rev-vdW-DF2 predicts that solid In(acac)(Me)2 (molecular crystal, space group P-1, 2 formula units per primitive cell) has a mean In-O bond length of 2.271 Å, a mean In-C bond length of 2.151 Å, a shortest intermolecular O-O contact of 2.84 Å, a shortest intermolecular C-H contact of 2.83 Å, a shortest intermolecular C-C contact of 3.50 Å and a shortest intermolecular In-O contact of 2.60 Å.
rev-vdW-DF2 gives solid In2(dmae)2(Me)4 (molecular crystal, space group Pccn, 4 formula units per primitive cell) a mean In-O bond length of 2.228 Å, a mean In-C bond length of 2.179 Å, a mean In-N bond length of 2.570 Å, a shortest intermolecular C-H contact of 2.78 Å, a shortest intermolecular H-H contact of 2.25 Å and a shortest intermolecular C-C contact of 3.73 Å.
rev-vdW-DF2 predicts that solid In2(C4H10N2O2)(Me)4 (C4H10N2O2 has SMILES CN([O-])CCN(C)[O-]) (molecular crystal, space group Pbcn, 4 formula units per primitive cell, hypothetical packing copied from the Ga analogue) (remark: the real compound may be bridged, and far less volatile) has a mean In-O bond length of 2.150 Å, a mean In-C bond length of 2.172 Å, a mean In-N bond length of 2.315 Å, a shortest intermolecular H-H contact of 2.18 Å, a shortest intermolecular C-H contact of 2.77 Å and a shortest intermolecular O-H contact of 2.74 Å.
rev-vdW-DF2 predicts that solid In2(C4H10N2O2)(iPr)4 (C4H10N2O2 has SMILES CN([O-])CCN(C)[O-]) (molecular crystal, space group P-1, 2 formula units per primitive cell, hypothetical packing copied from the Ga analogue) (remark: the real compound may be bridged, and far less volatile) has a mean In-O bond length of 2.166 Å, a mean In-C bond length of 2.205 Å, a mean In-N bond length of 2.323 Å, a shortest intermolecular O-H contact of 2.35 Å, a shortest intermolecular H-H contact of 2.17 Å and a shortest intermolecular C-H contact of 2.78 Å.